HSE06-D3(BJ)//r2SCAN+rVV10 predicts that the etch step (*O)2SiF2 + HCl(g) + NH3(g) → (*O)SiClF2 + *OH + NH3(g) (HCl breaking the Si-O back bond, with NH3 as the proton's relay; once the site has reacted with 1 HF) on hydroxylated (101) face of α-cristobalite (SiO₂) bearing 4.9 Q³ silanols per nm² (1.63 nm² cell) (remark: r2SCAN+rVV10 missed its lab check on barriers; a higher saddle may lie on the way; the saddle covers only a later part of the step; the saddle covers only part of the step) has a reverse activation energy relative to the adsorbed products of 0.08 eV. PBEsol + defect scattering theory predicts that N at a vacancy of Ni near Ni on Si's site in nickel monosilicide in #62 (remark: not checked against measurements; another form has nearly the same energy) has a Δρ_0,avg/c in the dilute limit of 34.1 μΩ cm per at.%. r2SCAN + one-dimensional multiphonon theory with HSE06 coupling predicts that the Pd_C defect in cubic diamond (carbon) (net spin 0 μB at charge +2 and 1 μB at charge +1) (remark: the carrier changes its orbital on the way; other routes probably dominate; such values missed their lab check badly, and real capture can be far faster) has a hole trapping cross-section at 300 K, direct multiphonon mechanism, trap charge +1 before capture of 2.3e-20 cm². hybrid DFT (HSE06) predicts that S on Si's site next to S on Si's site in diamond cubic Si in Fd-3m (charge +1, spin 1/2, about D3d symmetry, nucleus: Si with 4 Si at 2.35 to 2.37 Å, 5.91 Å from the atom with the most spin, mean of 12 alike) (remark: probably depends on the cell's size; sensitive to the k-mesh; the isotropic part lacks core polarization) has a ²⁹Si principal hyperfine coupling constant (smallest in magnitude) of -10.4 MHz, a middle principal silicon-29 HFC value by magnitude of -10.6 MHz and a ²⁹Si HF tensor principal value A_ii (largest in magnitude) of -11.6 MHz. DFT (PBEsol) gives Pd on Au's site at the 1/2⟨110⟩ 60° dislocation in Au in Fm-3m (Burgers vector 1/2⟨110⟩, line along ⟨110⟩, glide plane (111), one defect per 8.7 Å of line) a distance between Pd and its closest neighboring atom in the bulk of 2.86 angstrom and a Löwdin atomic charge on Pd (bulk) of -0.07 e. PBEsol with a finer k-mesh on r2SCAN+rVV10 geometries gives ferroelectric orthorhombic (Pca2_1) HfO₂(111) sandwiched between short-circuited Au(111) electrodes (6 cation planes thick, fcc Au strained to fit the film, abrupt single-domain model, polarization counted from cubic fluorite) (remark: the same calculation in r2SCAN+rVV10 missed its lab check; the electrode is strained by up to 7.7%; an electrode reconstructed; includes any change in the interface's bonding) an electron barrier change ΔΦ_n upon polarization switching (away from the electrode minus toward it) of 0.51 eV. r2SCAN-D4/SMD//B3LYP-D4 gives the aqueous cleavage of the Si-O bond of Si(CH3)2(OH)-OSi(OH)3 (a cluster model of a low-k organosilicate) by HF2⁻ with NH4⁺ (3 further explicit waters, etchant at 1 mol/L, its parts already together, associative path) (remark: this method missed its lab check) a ΔG‡(25 °C, largest rise from reactants or any earlier minimum) of 67.4 kJ mol⁻¹ and a log10 of the Eyring rate constant per bond (s⁻¹) at 25 °C and 1 M preassociated etchant of 1.0. DFT (r2SCAN) gives rocksalt Al₀.₇₅Sc₀.₂₅N co-doped with 8.33% Ti on the cation sublattice and 8.33% C on the anion sublattice (stress-free, one quasi-random Al32Sc12Ti4C4N44 cell) (remark: not checked against measurements) an a of 4.207 angstrom. RPBE on rescaled rev-vdW-DF2 geometries predicts that outward diffusion of O at the Si/Ti-terminated C54-TiSi₂(131) surface (axes a < b < c, 1.4 O atoms/nm², from its most stable site 2.15 to 4.3 Å deep to that up to 2.15 Å deep) (remark: not checked against measurements; a lower route may have been missed; not the effective barrier, as the route passes a lower minimum that would trap the atom) has a saddle-point energy relative to the initial site, ZPE not included of 0.43 eV. r2SCAN+rVV10 predicts that Sb_4 on hydroxylated monoclinic HfO₂(1̄11) (2.3 terminal, 2.3 bridging OH per nm²) (lowest form found, unreacted with the surface) (remark: this method missed its lab check) has an average adatom–adatom binding energy per atom of the cluster, isolated-adatom reference (positive = attractive) of 1.58 eV, an energy cost of splitting off one atom as an isolated adatom of 2.42 eV, a per-atom atomization energy of the supported cluster, to free atoms and the bare surface of 2.47 eV and a reaction energy for dissociation into adsorbed fragments of 2 and 2 atoms of 1.95 eV. r2SCAN on r2SCAN+rVV10 geometries gives intact adsorbed GaMe3 on β-Si₃N₄ (0001) with surface densities of 6.0 nm⁻² for OH and 6.0 nm⁻² for NH (coverage 0.67 per nm²) (remark: the surface is metastable, as it has a lower form) an adsorbate-induced VL shift vs. the surface before adsorption of -0.11 eV. DFT (PBEsol) predicts that perovskite BaTiO3 with 2 Ca for Ba and 2 Zr for Ti in 8 formula units (one quasi-random cell, stress-free, space group Cm, pseudocubic axes a ≤ b ≤ c) (remark: the same calculation in r2SCAN+rVV10 missed its lab check; the cell is polar, so this may be a frozen ferroelectric's response; its symmetry isn't settled) has a soft TO mode frequency for E ∥ a of 137 1/cm, a soft-mode frequency along the b axis of 137 1/cm, a frequency of the c-polarised soft phonon of 144 1/cm, a fraction of the a-axis ionic permittivity due to the soft mode of 0.12, a Δε_soft/ε_ion along b of 0.12 and a soft-mode fraction of the ionic dielectric tensor component ε_ion,cc of 0.13. DD-PBE0 on HSE06 geometries gives N_O-N_O in indium gallium zinc oxide in #10 (Ga and Zn ordered in rows, charge +2, spin 1, on the O site with 2 Ga and 2 Zn at a mean 1.99 Å and the O site with 3 In and 1 Zn at a mean 2.12 Å, about C1 symmetry, nucleus: N with 1 N at 1.29 Å, 1 Zn at 2.01 Å and 1 In at 2.22 Å, part of the defect and with the most spin) (remark: the ground state is unsure) a ¹⁴N isotropic hyperfine coupling constant of 17.1 MHz, a ¹⁴N anisotropic hyperfine constant b (A∥ = a + 2b) of -13.3 MHz, an e²Qq/h (¹⁴N) of 0.81 MHz and a Voronoi spin population of the atom of 0.965 electrons. DFT (r2SCAN) gives an N vacancy with 2 H atoms added near the interface between Si₃N₄ and the polar faces of GaN (1.4 Å into the GaN from interface 1, the Ga face, (0001), of GaN against Si3N4) (remark: one site in one model; the passivant doesn't stay bonded at the defect; its depth differs with its charge; not checked against measurements) a total energy gain from adding 2 free H atoms, charge state +3 throughout of 7.34 eV, a total energy gain from adding 2 free H atoms, charge state +2 throughout of 5.77 eV, a binding energy vs. 2 free H atoms (bound if > 0), Fermi energy at the valence-band maximum of GaN of 7.14 eV and a binding energy relative to 2 free H atoms (positive if bound), Fermi level at mid-gap of GaN of 4.78 eV. DD-PBE0 on HSE06 geometries gives Ge_Ga-Ti_Ga in monoclinic gallia (charge +1, spin 1/2, on the Ga site with 4 O at a mean 1.84 Å and the Ga site with 6 O at a mean 2.00 Å, about C1 symmetry, nucleus: Ti with 6 O at 1.96 to 2.13 Å, part of the defect and with the most spin) a Voronoi spin population of the atom of 0.903 electrons. r2SCAN on r2SCAN+rVV10 geometries predicts that an Al atom (in CH3Al; bonded to C, and to 3 Co of the surface) of reacted AlMeCl2 (split into CH3Al (on Co) and 2 × Cl (on Co)) on bare Co(0001) surface (coverage 1.19 per nm²) (remark: other products may be lower) has a ground-state Bader charge of Al of 1.75 e, a final-state Bader charge of Al, including the core-hole charge of 0.71 e and a Bader electron gain ΔN of the adsorbate in response to core ionization (overestimates the transferred charge) of 1.89. PBEsol on HSE06 geometries predicts that Sc_Ga-V_N in hexagonal gallium(III) nitride (charge -1, spin 1, about Cs symmetry, nucleus: Ga with 3 N at 1.99 to 2.00 Å, 2.87 Å from the atom with the most spin) (remark: the ground state is unsure; the isotropic part lacks core polarization) has a Fermi contact term for ⁶⁹Ga of 666 MHz and a b(⁶⁹Ga) (axial hf term, A∥ = a + 2b) of 22.2 MHz. PBEsol on rescaled r2SCAN geometries predicts that an isolated 1.25 nm thick (101) slab of iridium monosilicide in #62 (18 atomic layers, both faces Ir-terminated and cut 0.21 Å above the next Si layer, 300 K, current along [10-1]) (remark: not checked against measurements; functionals differ widely on its moments) has a G_ball/W (ΔE_F = -0.2 eV) of 5.86 G₀/nm, a G_ball/W (ΔE_F = -0.1 eV) of 4.94 G₀/nm, a G_ball/W (ΔE_F = +0.1 eV) of 3.36 G₀/nm and a G_ball/W (ΔE_F = +0.2 eV) of 3.42 G₀/nm. LAK ΔSCF on r2SCAN geometries gives a Zn atom (with a share of the trapped electrons; neighbours O at 1.96 and 1.98 Å; H at 2.00 Å; nearest metal Ga at 2.47 Å; 1.53 Å from the defect) at an O vacancy holding one H (charge -1; as H on metal; the missing O was bonded to 1 In, 1 Ga and 1 Zn; nearest metals Zn at 1.5 Å, Ga at 1.8 Å, In at 2.0 Å, Ga at 2.7 Å and Zn at 3.5 Å) in a-In–Ga–Zn–O with cation ratio In:Ga:Zn = 2:1:1 (remark: not checked against measurements; a learned potential made the glass; the structure isn't a minimum in HSE06; it may ionize in a larger cell; metals trap two of the electrons, and in HSE06 such forms are almost never as stable as charge +1; without the cell's charged background, about 0.2 eV higher per unit of positive charge) a ΔBE(Zn 2p) relative to the Zn mean in the defect-free film of 0.31 eV. RPBE//rev-vdW-DF2 gives the reaction 2 Mo(CO)6(g) + 3/2 (CH3)2NNH2(g) → Mo2N(s) + 3/2 HN(CH3)2(g) + 12 CO(g) + 1/2 NH3(g) (remark: this method missed its lab check, putting depositions too far uphill) a reaction energy from total electronic energies of 6.88 eV, a thermodynamic driving force as ΔG of reaction at 200 °C, each gas at 1 bar of -1.11 eV, a thermodynamic driving force as ΔG of reaction at 300 °C, each gas at 1 bar of -2.63 eV and a thermodynamic driving force as ΔG of reaction at 400 °C, each gas at 1 bar of -4.12 eV. r2SCAN on HSE06 geometries predicts that Ca_Y-Hᵢ in cubic yttrium(III) oxide (charge -1, spin 1/2, on the Y site with 6 O at a mean 2.28 Å, about C1 symmetry) (remark: this charge is never the stable one) has a total net spin on calcium atoms of 0.00 electrons, a total net spin on hydrogen atoms of 0.55 electrons, a total net spin on oxygen atoms of 0.44 electrons and a total net spin on yttrium atoms of 0.00 electrons. TASK gives a V_O–NH complex near the o-Hf₀.₅Zr₀.₅O₂(100)/a-SiO₂ interface (0.3 Å into the orthorhombic Hf0.5Zr0.5O2 from interface 1) (remark: one site in one model; a metastable level in HSE06; the same calculation in HSE06 missed its lab check) a trap level E_t(+1/0) referenced to E_V of orthorhombic Hf₀.₅Zr₀.₅O₂ of 0.27 eV. r2SCAN on HSE06 geometries gives the Re_Al defect in alpha-aluminium oxide (charge +1, spin 3/2, about C3 symmetry, nucleus: Al with 6 O at 1.85 to 1.98 Å, 3.53 Å from the atom with the most spin, mean of 3 alike) (remark: the isotropic part lacks core polarization) an isotropic component of the aluminum-27 hyperfine interaction of 3.80 MHz and a ²⁷Al anisotropic hyperfine constant b (A∥ = a + 2b) of 0.64 MHz. r2SCAN ΔSCF on r2SCAN+rVV10 geometries predicts that a C atom (bonded to 3 H and N; one of 6 alike) of intact adsorbed HfCp(NMe2)3 on clean GaAs(110) (coverage 0.74 per nm²) (remark: its lab check passed, but had no case like this) has a binding energy E_b of the carbon 1s level with respect to the vacuum level of the surface without adsorbates (calibrated to one measured line) of 290.28 eV.